Computed values

compound & space group & system & functional & calculated VBM–CBM gap [eV] & measured \\
\hline
Ga3N2As & P3m1 & -2% biaxial strain in the (10-10) plane & HSE06 & 0.00 & - \\
Sn2GePb7 & R3m, #160 & - & r²SCAN & 0.00 & - \\
GeSi5 & Imm2, #44 & +1% strain applied along the [001] axis & sX-LDA & 0.72 & - \\
magnesium orthosilicate & I-42d, #122 & - & HSE06 & 6.39 & Mg2SiO4 (forsterite, Pnma): band gap = 8.4 eV (single crystal) \\
GaLaOTe2 & Pca21, #29 & - & r²SCAN & 0.94 & - \\
ScIn2GaO6 & P-6m2 & - & r2SCAN+rVV10 & 2.46 & - \\
GaAlIn2B2N6 & P1, #1 & under 4.5 GPa & PBEsol & 1.76 & - \\
half-Heusler titanium cobalt antimonide & F-43m, #216 & -1% strain applied along the [110] axis & LDA & 1.03 & - \\